gaseous PbF4⁻, doublet, anion of: lead tetrafluoride by ωB97X-D3(BJ) -> Hirshfeld charge on Pb 0.59 e, Hirshfeld charge on each F atom -0.40 e, Hirshfeld spin population on the Pb atom 0.36, Hirshfeld atomic spin population of each F 0.16